Mg replacing Ga near the interface of an amorphous SiO₂ layer on amorphous InGaZnO₄, 2.7 Å into the amorphous InGaZnO4 from interface 1; TASK (remark: one site in one model; shallow levels aren't counted); most stable defect charge state with the Fermi energy at the amorphous InGaZnO₄ valence-band edge 1 e; q at EF = E_CBM of amorphous InGaZnO₄ -1 e